PBEsol ΔSCF on r²SCAN+rVV10 geometries gives an O atom (bonded to N and Si of the surface) of adsorbed atomic O on β-Si$_{3}$N$_{4}$(10-10) slab terminated by 4.5 NH$_{2}$ and 4.5 NH per square nanometer of surface (adsorbed at a surface density of 0.76 × 10¹⁴ per cm²) (remark: not checked against measurements; at best metastable, as a reacted form is lower; a bond of the surface opens; less sure, as electrons probably drifted into a level that the hole pulls down) a XPS chemical shift of O 1s vs. O bonded to 2 H in H$_{2}$O(g) of -3.42 eV.
PBEsol on HSE06 geometries predicts that a germanium substitutional on aluminum neighboring a sulfur substitutional on nitrogen in wurtzite aluminum nitride (charge +1, spin 1/2, about Cs symmetry, nucleus: Al with 4 N at 1.87 to 1.90 Å, 3.21 Å from the atom with the most spin, mean of 2 alike) (remark: this charge is never the stable one) has a quadrupole coupling constant C$_{Q}$(²⁷Al) of -1.77 MHz and a site spin magnetisation (Voronoi-cell integration) of 0.010 electrons.
HSE06 ΔSCF on r²SCAN+rVV10 geometries predicts that an Al atom (in CH2AlCl; bonded to C and Cl, and to C of the surface) of reacted AlMe2Cl (split into CH2AlCl (on C), CH3 (on C) and H (on C)) on bare diamond(100), with symmetric dimers (2×1) (adsorbed at a surface density of 0.99 × 10¹⁴ per cm²) (remark: not checked against measurements; other products may be lower) has a ΔBE(Al 2p3/2) vs. Al bonded to 2 C and Cl in AlMe2Cl(g) of -0.60 eV.
a mean-field microkinetic model on RPBE//rev-vdW-DF2 (worse than guessing on published processes) gives thermal ALD of Mo$_{5}$Si$_{3}$ from molybdocene dihydride with subsequent SiH$_{2}$Cl$_{2}$ doses, on the (110) face of Mo$_{5}$Si$_{3}$ terminated by Si (doses: 10 Pa for 2 s then 100 Pa for 10 s, with 5 s purges) (remark: this model missed its lab check; the model has no sink for the precursor's carbon, so any that stays limits growth; some by-products' volatility is assumed; no growth of Mo5Si3, with solid C favoured; that may be false, as this functional puts deposition too far uphill) a net growth per cycle of molybdenum at a deposition temperature of 100 °C of 0.00 atoms/nm², a net growth per cycle of silicon at a deposition temperature of 100 °C of 0.00 atoms/nm², a net growth per cycle of molybdenum at a deposition temperature of 200 °C of 0.00 atoms/nm², a net growth per cycle of silicon at a deposition temperature of 200 °C of 0.00 atoms/nm², a net growth per cycle of molybdenum at a deposition temperature of 300 °C of 0.00 atoms/nm² and a net growth per cycle of silicon at a deposition temperature of 300 °C of 0.045 atoms/nm².
r²SCAN on r²SCAN+rVV10 geometries predicts that an O atom (in Cl2OV; bonded to V, and to Hf of the surface) of the adsorbed product of the step O-H* + VOCl3 → O-VOCl2* + HCl on OH-terminated m-HfO$_{2}$(-111) (terminal OH: 2.3 nm⁻², bridging OH: 2.3 nm⁻²) (adsorbed at a surface density of 0.76 × 10¹⁴ per cm²) (remark: the product may have lower forms) has a ground-state Bader charge of O of -0.93 e, a q$_{Bader}$(O) with the core hole (hole charge included) of -0.62 e and a core-hole-induced increase in the adsorbate's Bader electron count (overestimates CT) of 0.40.
r²SCAN+rVV10 + harmonic transition-state theory on rescaled r²SCAN geometries and vibrations predicts that interstitial phosphorus (P$_{\mathrm{i}}$) diffusion in iridium oxide in P4$_{2}$/mnm, #136 (parallel to [001], where diffusion is fastest) (remark: not checked against measurements; one saddle of the network is mostly a move of host atoms, with an assumed prefactor; most of the impurity would be trapped at vacancies, so a measured diffusivity would be lower; reaching this path from the most stable site may cost more) has a log10 diffusivity (m²/s, T = 100 °C) of -37.2, a log10 diffusivity (m²/s, T = 400 °C) of -23.5, a log10 diffusivity (m²/s, T = 800 °C) of -17.1, an apparent activation energy of the diffusion coefficient at 400 °C of 2.29 eV and a common logarithm of the diffusion frequency factor D₀ in m²/s at 400 °C of -6.4.
DFT-PBEsol gives HfO$_{2}$ (polar orthorhombic Pca2₁) doped with Gd on 6.25% of the cation sublattice and charge-balanced by vacancies on 1.56% of O sites (biaxially strained (-1%) (001) film, single Hf$_{30}$Gd$_{2}$O$_{63}$ SQS, coherent polarization reversal by exchange of the polar and nonpolar spacer layers) (remark: the same calculation in r2SCAN+rVV10 missed its lab check; real films switch at far lower fields) an intrinsic E$_{c}$ from the steepest slope of the path (forward) of 14.0 MV/cm and a theoretical intrinsic coercivity from the steepest slope of the polarization-reversal path, backward of 9.3 MV/cm.
rev-vdW-DF2 gives N$_{2}$H$_{4}$/Al(111), clean surface (coverage 0.91 × 10¹⁴ cm⁻², molecular state) a shortest bond from adsorbate N to surface Al of 2.10 Å.
HSE06 on r²SCAN geometries predicts that a Zn atom (bonded to 3 O; 3.77 Å from the defect) at an O vacancy holding two H (charge +2; as one H on metal and a hydroxyl; the missing O was bonded to 3 In and 1 Zn; nearest metals In at 2.1 Å, In at 2.1 Å, Zn at 2.5 Å, In at 2.6 Å and Zn at 3.2 Å) in amorphous In-Ga-Zn oxide (In:Ga:Zn = 2:1:3) (remark: such values missed their lab check; a learned potential made the glass) has a ⁶⁷Zn quadrupolar coupling constant C_Q of 51.3 MHz.
r²SCAN+rVV10//rev-vdW-DF2 predicts that adsorbed O$_{3}$ on Rh(211) with preadsorbed O at 7.5 atoms/nm² (slab cell with a surface area of 1.07 nm²) (remark: the same calculation in rev-vdW-DF2 missed its lab check on clean surfaces; a stray imaginary mode, so a lower structure may lie near; an adsorbed state may be short-lived; it may split as it lands; the slab's lower magnetic state isn't used) has an adsorption energy (negative values indicate binding) of -2.42 eV and a ΔΔE_ads vs. clean surface (positive = weaker binding) of 0.96 eV.
LC-ωPBE-D3(BJ)/SMD//B3LYP-D4 gives the aqueous GeH(SiH$_{3}$)$_{2}$-SiH$_{3}$ + HF + H$_{3}$O⁺ reaction (Ge–Si cleavage, SiGe cluster model) (3 additional explicit waters, 1 M preassociated etchant, dissociative mechanism) (remark: this method missed its lab check; ωB97M-V's barriers for Ge and SiGe are far above those from measured etch rates) a free energy of activation ΔG$_{act}$ (25 °C, max. rise from reactants or any prior minimum) of 192.1 kJ/mol and a log10(k$_{Eyring}$/s⁻¹) per bond at 25 °C with 1 mol/L pre-associated etchant of -20.9.
LC-ωPBE-D3(BJ)/SMD//B3LYP-D4 with no outer waters gives the aqueous conversion of [Co(CH2N5)(OH)(H2O)4]⁺ (octahedral, singlet, ligand bound by 1 ring N) to [Co(CH3N5)(OH)2(H2O)3]⁺ (octahedral, singlet, ligand bound by 1 ring N, protonated at ring N) (balanced by liquid water; ligand, in any protonation state: 5-aminotetrazolate) (remark: not checked against measurements; a structure keeps a stray imaginary mode) a ΔG⦵ at 25 °C of -1.2 kJ/mol.
r²SCAN+rVV10//rev-vdW-DF2 predicts that the reaction SiH3N(CH3)2* → SiH2N(CH3)2* + H* on Si-terminated Mo3Si(110) precovered with 3.7 PF3 per nm² (1.35 nm² cell) (remark: the same calculation in rev-vdW-DF2 missed its lab check on clean surfaces' barriers; the layer rearranges into a higher form than its reference, and a lower one may exist) has an E$_{a}$ from the adsorbed reactant of 0.15 eV, an energy of the activated complex relative to the reactant in the gas phase of -1.49 eV and a ΔE$_{a}$,app (covered − clean), with gas-phase reference states of 0.81 eV.
DFT (r2SCAN) gives potassium tantalate in Pm-3m, #221 (cubic perovskite, (001)[110] shear, remaining stress components relaxed) a separation of the potassium–oxygen neighbours most extended by the load when sheared to 0% strain of 2.822 Å, a separation of the potassium–oxygen neighbours most extended by the load when sheared to 1.4% strain of 2.836 Å and a separation of the potassium–oxygen neighbours most extended by the load when sheared to 3.5% strain of 2.857 Å.
HSE06 on r²SCAN geometries predicts that an O atom (bonded to 3 In and 1 Ga; 3.86 Å from the defect) at interstitial H (charge +1; as a hydroxyl; nearest metals Ga at 2.5 Å, In at 2.7 Å, Zn at 2.8 Å, Ga at 3.1 Å and In at 3.1 Å) in a-InGaZnO (In:Ga:Zn = 3:2:1) (remark: such values missed their lab check; a learned potential made the glass; includes a lasting rearrangement of the glass) has a ¹⁷O quadrupolar coupling constant C_Q of 3.39 MHz.
vdW-DF2 gives CHF$_{3}$ on bare θ-phase TaN(0001) terminating in Ta (coverage 1.12 × 10¹⁴ cm⁻², molecular state) (remark: the same calculation in r2SCAN+rVV10 missed its lab check; the surface is metastable, as it has a lower form) an E$_{ads}$ (negative for stable adsorption) of -0.16 eV.
TASK gives a Ga vacancy near the interface between HfO$_{2}$ and GaAs(110) (1.1 Å into the GaAs from interface 2, the lower (110) face of GaAs against HfO$_{2}$, site bonded to 3 As + 1 O) (remark: one site in one model; shallow levels aren't counted; includes a wider rearrangement of the stack; the defect moves or rebonds away from this site) a lowest-energy charge state with the Fermi level at the GaAs valence band edge of -1 e and a stable charge state at the CBM of GaAs of -3 e.
HISS gives Os on Ti's site in rutile TiO2 in P42/mnm (net spin 2 μB at charge +2 and 3 μB at charge +1) (remark: depends on the cell's size; such values missed their lab check) an E(q = +2, R$_{eq}$ of q = +1) − E(q = +2, R$_{eq}$ of q = +2) of 0.91 eV, a S (q = +2, from the q = +1 geometry) of 17, an effective vibrational energy ħΩ of the charge +2 state along the +2/+1 configuration coordinate of 45 meV, an E(q = +1, R$_{eq}$ of q = +2) − E(q = +1, R$_{eq}$ of q = +1) of 1.00 eV, a S (q = +1, from the q = +2 geometry) of 19 and an effective vibrational energy ħΩ of the charge +1 state along the +2/+1 configuration coordinate of 45 meV.
ωB97X-D3(BJ) gives the gas-phase abstraction Rh(EtCp)(chd) + Br → Rh(cyclo[C(CH2CH2)CHCHCHCH])(chd) + HBr (chd: 1,3-cyclohexadiene) a first product's Hirshfeld charge on rhodium of 0.33 e, a newly formed Br–H bond distance in product 2 of 1.42 Å, a Br-H Mayer BO (bond formed, product 2) of 0.99 and a q$_{Hirshfeld}$(Br) in product 2 of -0.10 e.
rev-vdW-DF2 gives the reaction Co(Me-amd)2* + H* → Co(Me-amd)* + HMe-amd* on Si-terminated CoSi2(111) precovered with 8.1 H per nm² (1.49 nm² cell, HMe-amd: N,N'-dimethylacetamidine, Me-amd: N,N'-dimethylacetamidinate) (remark: the layer has a lower arrangement that the search missed) a stretched Co-N bond length in the TS geometry (bond breaking) of 2.12 Å, a N-H separation at the saddle point for the nascent bond of 1.33 Å, an abs(ν$_{imag}$) at the TS, rigid slab of 988 cm⁻¹, a net Bader charge of the adsorbate at the transition state of -0.92 e and a ZPVE correction to the forward barrier height of -0.07 eV.
r²SCAN+rVV10 gives the band of the Si-O stretch of OH bonded to Hf and Si (one mode per cell) at the reacting site after the step O-HfCl3* + HCOOH → O-HfCl2(O2CH)* + HCl (earlier: HfCl4 binds at O-H and loses Cl as HCl) on low-cristobalite SiO$_{2}$(101) (single-silanol coverage: 4.9 nm⁻²) (1.6 nm² per periodic cell) (remark: not checked against measurements; the product may have lower forms) an absolute IR intensity A per cell (E-field perpendicular to the surface) of 41 km/mol.
r²SCAN+rVV10 predicts that the reaction Si-H + NH3 → Si-NH2 + H2 of one molecule with one Si-H bond in hydrogenated amorphous silicon, with 10% H (modelled as H12Si108) (at one 1.5 Å bond picked as typical, with the attacked Si bonded to H at 1.50, Si at 2.30, Si at 2.32 and Si at 2.32 Å, and the leaving H to 1 Si) (remark: a learned potential made the glass; some cells of the glass have a lower form; the highest of 2 saddles) has a ZPE correction to the barrier measured from the separated reactants (free gas and empty glass) of 0.02 eV.
DFT (r2SCAN) gives Y at the coincidence interface of Mo(110) with TiN(001) (one solute atom per 0.84 nm², matched at 12:10 surface cells, rotated by 26.2°, TiN strained by -1.9% and -4.1%) (remark: this method missed its lab check; an idealized interface, with no sites tried inside the TiN; the fracture surfaces are metastable) a change in Griffith work of interfacial separation per solute atom (Rice-Wang, negative if embrittling), solute on the molybdenum fracture surface of -1.69 eV and a W$_{sep}$(segregated) − W$_{sep}$(clean), solute on the Mo free surface of -0.32 J/m2.
r²SCAN on HSE06 geometries predicts that an aluminum substitutional on silicon neighboring a missing oxygen atom in zircon-type hafnium silicate (charge 0, spin 1/2, about Cs symmetry, nucleus: O with 1 Al at 1.72 Å and 2 Hf at 2.11 to 2.13 Å, 1.72 Å from the atom with the most spin) has a site spin magnetisation (Voronoi-cell integration) of 0.056 electrons.
hybrid DFT (HSE06) gives interstitial Rh in alpha-Al2O3 in R-3c (in its lowest form at each charge) (remark: the supercell may bias an open shell's anisotropy; not checked against measurements) a lowest principal value of the elastic dipole tensor for q = +2, E$_{F}$ = E$_{VBM}$ (positive = expansive) of 15.4 eV, a P$_{2}$ (principal elastic dipole components ordered P$_{1}$ ≤ P$_{2}$ ≤ P$_{3}$, positive = expansive), q = +2, E$_{F}$ = E$_{VBM}$ of 19.0 eV and a largest principal value of the elastic dipole tensor in charge state +2 with the Fermi level at the VBM (positive for lattice expansion) of 43.9 eV.
DD-r²SCAN predicts that a lanthanum substitutional on calcium neighboring a lanthanum substitutional on calcium in calcium fluoride in Fm-3m, #225 (global-minimum configuration found for each charge state) (remark: the spin is unsure; not checked against measurements) has a relaxation volume of the defect with charge 0 of 24.0 Å³.
r²SCAN ΔSCF on r²SCAN+rVV10 geometries predicts that a Cl atom (in BCl2; bonded to B; one of 2 alike) of reacted BCl3 (split into BCl2 (on O) and Cl (on In)) on adsorbate-free In$_{2}$O$_{3}$(111) in the bixbyite structure (adsorbed at a surface density of 0.56 × 10¹⁴ per cm²) (remark: not checked against measurements; other products may be lower) has a Cl 2p3/2 core-level shift (CLS) from the line of Cl bound to B in gas-phase BCl$_{3}$ of -1.92 eV, a Cl 2p3/2 binding-energy shift excluding final-state relaxation, relative to Cl bound to B in gaseous BCl$_{3}$ of -0.75 eV and a final-state effect on the Cl 2p3/2 core-electron binding energy shift from Cl bonded to B in gaseous BCl$_{3}$ of -1.17 eV.
r²SCAN ΔSCF on r²SCAN+rVV10 geometries predicts that a C atom (in C8H24N4Ta; bonded to 3 H and N; one of 8 alike) of the adsorbed product of the step Ta(NMe2)5 → Ta(NMe2)4* + NMe2* on pristine iridium (111) substrate (adsorbed at a surface density of 0.98 × 10¹⁴ per cm²) (remark: its lab check passed, but had no case like this; the product may have lower forms) has a C 1s core-level binding energy (CLBE, Fermi-level reference, aligned to one measured peak) of 284.90 eV.
DD-r²SCAN predicts that a phosphorus substitutional on nitrogen neighboring an interstitial hydrogen atom in wurtzite gallium nitride in P6$_{3}$mc, #186 (spin magnetic moments of 1 and 0 μB in charge states 0 and -1, respectively, metastable in charge state -1) (remark: one charge is never the lowest (negative U)) has an acceptor ionization energy (0/-) of 2.60 eV and a (0/-) defect level below the bottom of the conduction band of 1.09 eV.
one-shot HSE06 on r²SCAN+rVV10 orbitals and geometries predicts that a free-standing (111) film of 6 cation layers cut from polar orthorhombic (Pca21) Hf0.5Zr0.5O2 (polar axis c, Hf and Zr in alternate planes, with 1 × (OH⁻ added on the positive face and H⁺ added on the negative face), doped with 1 La for Hf and 1 interstitial H per 45 Å² cell, dopants in the outermost cation layer at the polarization's negative face) (remark: not checked against measurements; sensitive to the arrangement of H; the k-mesh can miss a band edge) has a surface ionization energy at the positive end of the polarization of 7.35 eV, an IP on the negative side of the polarization of 5.70 eV, an EA (positive polar face) of 2.39 eV, an E$_{vac}$ − E$_{CBM}$ at the negative polar face of 0.74 eV and a calculated band gap E$_{g}$ (counting any surface states) of 4.96 eV.
harmonic transition-state theory on optB88-vdW//rev-vdW-DF2 gives the reaction CH3C(CH2)CH2* → tmm* + H* on Al-terminated Ni2Al3(10-11) (tmm: trimethylenemethane) (remark: the same calculation in rev-vdW-DF2 missed its lab check on barriers) a base-10 logarithm of the forward reaction rate constant in s⁻¹ at 200 °C of 4.8, a base-10 logarithm of the forward reaction rate constant in s⁻¹ at 300 °C of 6.3, a base-10 logarithm of the forward reaction rate constant in s⁻¹ at 400 °C of 7.3 and a log10 of the backward rate constant in site⁻¹ s⁻¹ at 300 °C and unit coverages of 0.8.
harmonic transition-state theory on rev-vdW-DF2 predicts that the reaction O2* → 2 O* on Al/Cu-terminated η2-CuAl(001) (axes b < c < a) (remark: this method missed its lab check on barriers; the saddle has no imaginary mode on a rigid slab; it probably has a faster way to split; the saddle is mainly another motion than the bond's breaking) has a base-10 logarithm of the forward reaction rate constant in s⁻¹ at 200 °C of 12.1, a base-10 logarithm of the forward reaction rate constant in s⁻¹ at 300 °C of 12.1, a base-10 logarithm of the forward reaction rate constant in s⁻¹ at 400 °C of 12.2, a log10 of the backward rate constant in site⁻¹ s⁻¹ at 300 °C and unit coverages of -22.1 and a log10 γ at 300 °C, γ = reaction probability per gas-surface collision of 0.0.